Simulation summary

Q: What does HSE06 give for the point defect P_{O} in baddeleyite-type hafnia (on the O site with 4 Hf neighbours at a mean 2.20 Å, net spin 0 μB at charge +3 and 1 μB at charge +2, in a metastable form at charge +2) (remark: it has rearranged away from the named sites; one charge is never the lowest (negative U); such energies were too low in their lab check)?
A: The vertical PL energy, conduction band electron captured by the defect at q = +3 is 0.22 eV and the vertical absorption energy for exciting an electron from the defect at charge +2 to the conduction band is 2.40 eV.

Task: estimate the rev-vdW-DF2 result for the loss of one H atom from adsorbed C2H6 to the Rh(111) surface, leaving C2H5* and H* (remark: not checked against measurements).
Answer: energy of reaction with all species adsorbed separately 0.00 eV

Task: estimate the r²SCAN result for the point defect Ti_{i} in nickel disilicide (NiSi2) in Fm-3m (remark: the real crystal may never be dilute in its defects).
Answer: point-defect relaxation volume from a 192-site supercell calculation 13.5 Å^3, separation between the defect atom and its nearest Si neighbour 2.46 angstrom and Q_Bader(Ti), defect atom 1.08 e

Q: What does ωB97M-V//PBE0-D3(BJ) in PySCF give for the gas-phase reaction SiPh(OMe)3 + NH3 → SiPh(NH2)(OMe)2 + MeOH (remark: not checked against measurements; the barrier from the reactants' complex may be much higher)?
A: The single-step enthalpy barrier at 298 K from separated reactants is 118.0 kJ/mol.